DFT results

* Ta4ZnGa (P4/mcc): r2SCAN electrons per atom (filled shells, Ga 4p) 2.6, band centre from the Fermi level (filled shells, Ga 4p) -3.44 eV
* Ti2Au6Zn (C2/m): r2SCAN electrons per atom (filled shells, Ti 3d) 2.9, band centre from the Fermi level (filled shells, Ti 3d) -2.17 eV, electrons per atom (filled shells, Au 5d) 9.6, band centre from the Fermi level (filled shells, Au 5d) -5.06 eV, electrons per atom (filled shells, Zn 3d) 10, band centre from the Fermi level (filled shells, Zn 3d) -7.62 eV
* CsAuF4 (Immm): r2SCAN electrons per atom (filled shells, Cs 5p) 6.0, band centre from the valence band top (filled shells, Cs 5p) -5.05 eV, electrons per atom (filled shells, Au 5d) 8.6, band centre from the valence band top (filled shells, Au 5d) -2.70 eV, electrons per atom (filled shells, F 2p) 5.6, band centre from the valence band top (filled shells, F 2p) -2.59 eV
* SrY3Zn4 (P4/mmm): r2SCAN electrons per atom (filled shells, Y 4d) 2.6, band centre from the Fermi level (filled shells, Y 4d) -1.68 eV, electrons per atom (filled shells, Zn 3d) 10, band centre from the Fermi level (filled shells, Zn 3d) -7.21 eV
* Ba2WO3F4 (Cc): r2SCAN electrons per atom (filled shells, F 2p) 5.8, band centre from the valence band top (filled shells, F 2p) -1.56 eV
* Ti2FeIr2AuAl2 (P-4m2): r2SCAN electrons per atom (filled shells, Ti 3d) 2.9, band centre from the Fermi level (filled shells, Ti 3d) -2.70 eV, electrons per atom (filled shells, Fe 3d) 6.9, band centre from the Fermi level (filled shells, Fe 3d) -2.00 eV, electrons per atom (filled shells, Ir 5d) 8.1, band centre from the Fermi level (filled shells, Ir 5d) -3.49 eV
* RhIr (R-3m): r2SCAN electrons per atom (filled shells, Rh 4d) 8.1, band centre from the Fermi level (filled shells, Rh 4d) -3.32 eV, electrons per atom (filled shells, Ir 5d) 7.8, band centre from the Fermi level (filled shells, Ir 5d) -3.79 eV
* RbAgCu2Cl4 (I222): r2SCAN+rVV10 electrons per atom (filled shells, Rb 4p) 6.0, band centre from the valence band top (filled shells, Rb 4p) -10.52 eV, electrons per atom (filled shells, Ag 4d) 9.9, band centre from the valence band top (filled shells, Ag 4d) -2.86 eV, electrons per atom (filled shells, Cu 3d) 9.8, band centre from the valence band top (filled shells, Cu 3d) -1.32 eV
* FeCo3 (Pm-3m): r2SCAN electrons per atom (filled shells, Fe 3d) 6.7, band centre from the Fermi level (filled shells, Fe 3d) -2.99 eV, electrons per atom (filled shells, Co 3d) 7.8, band centre from the Fermi level (filled shells, Co 3d) -2.72 eV
* Ba2Mg2CuP3 (P63/mmc): r2SCAN electrons per atom (filled shells, Ba 5p) 6.0, band centre from the valence band top (filled shells, Ba 5p) -13.51 eV, electrons per atom (filled shells, Cu 3d) 9.8, band centre from the valence band top (filled shells, Cu 3d) -2.74 eV, electrons per atom (filled shells, P 3p) 4.9, band centre from the valence band top (filled shells, P 3p) -2.32 eV
* Cs5SbO (Immm): r2SCAN+rVV10 electrons per atom (filled shells, O 2p) 5.4, band centre from the valence band top (filled shells, O 2p) -1.67 eV
* NaAg2SnF8 (P2/m): r2SCAN+rVV10 electrons per atom (filled shells, Ag 4d) 9.6, band centre from the valence band top (filled shells, Ag 4d) -1.71 eV, electrons per atom (filled shells, Sn 5s) 0.5, band centre from the valence band top (filled shells, Sn 5s) -8.10 eV, electrons per atom (filled shells, Sn 5p) 0.7, band centre from the valence band top (filled shells, Sn 5p) -5.73 eV
* V5Mn (Cmmm): r2SCAN electrons per atom (filled shells, V 3d) 4.0, band centre from the Fermi level (filled shells, V 3d) -1.46 eV, electrons per atom (filled shells, Mn 3d) 5.8, band centre from the Fermi level (filled shells, Mn 3d) -2.10 eV
* RbAgNb4P2S20 (P1): r2SCAN+rVV10 electrons per atom (filled shells, Rb 4p) 6.0, band centre from the valence band top (filled shells, Rb 4p) -11.39 eV, electrons per atom (filled shells, Ag 4d) 9.8, band centre from the valence band top (filled shells, Ag 4d) -3.26 eV, electrons per atom (filled shells, Nb 4d) 4.0, electrons per atom (filled shells, P 3p) 2.8
* Ba8As2P3 (Cmmm): r2SCAN+rVV10 electrons per atom (filled shells, P 3p) 4.9, band centre from the Fermi level (filled shells, P 3p) -2.02 eV
* CaRhZnGa2 (I-4m2): r2SCAN electrons per atom (filled shells, Rh 4d) 8.5, band centre from the Fermi level (filled shells, Rh 4d) -2.36 eV, electrons per atom (filled shells, Zn 3d) 9.9, band centre from the Fermi level (filled shells, Zn 3d) -7.62 eV, electrons per atom (filled shells, Ga 4s) 1.3, band centre from the Fermi level (filled shells, Ga 4s) -6.83 eV